Simulation summary

| compound | symmetry | system | theory | remark | result |
|---|---|---|---|---|---|
| Mo2S10Sn2W | Cm | atomically thin sheet, 2 ML | r²SCAN+D3(BJ)-ATM | - | electron affinity χ 5.49 eV |
| hexagonal indium zinc sulfide | P-3m1 | S-site As (As_S) (site 1 of 4), 1 of 24 replaced | r2SCAN meta-GGA | doubtful: the moment doesn't fit the electron count, so bands are partly filled on this k-mesh | total spin magnetic moment of the cell 0.843 μB; largest atomic spin magnetic moment 0.150 μB |
| Br5ClPdTl2 | I4mm | - | HSE06 hybrid DFT | - | calculated bandgap 1.50 eV |
| Co3Fe2Ga | C2/m | - | MACE-MPA-0 (machine-learned potential) | - | V/N 11.8 Å3/atom |
| ordered Mg0.5Zn0.5Te0.375Se0.625 | P1 | - | HSE06 hybrid DFT | - | average distance from Se to its 4 nearest neighbors 2.539 Å |
| LaPtNi2Pd2 | Cmmm | - | r²SCAN+rVV10 | - | calculated bandgap 0.00 eV |
| CLa3Sb | P63/mmc | - | HSE06 hybrid DFT | - | density of states within about 0.2 eV of the Fermi energy 0.800 states/eV per atom |
| Fe2Ga3PtU3 | P-6 | - | SOGGA | - | density of states within about 0.4 eV of the Fermi energy 1.561 states/eV per atom; spin polarization near the Fermi level 32.64 %; largest atomic spin magnetic moment 1.048 μB |
| CoTaNbSe6 | Cm | - | r²SCAN+rVV10 | - | formation energy from the elements -0.70 eV per atom |
| Al4CoNiRu2 | Cmmm | - | LDA (VWN) | - | density of states within about 0.4 eV of the Fermi energy 0.383 states/eV per atom |
| Cd4HgS4Se | R3m | - | GGA-PBEsol | - | formation energy from the elements -0.54 eV per atom |
| Cd2MgSTe2 | P3m1 | (11-20) face, d_slab = 6.6 Å | HSE06 hybrid DFT | - | calculated smallest valence-to-conduction band gap at the same k-point 2.615 eV |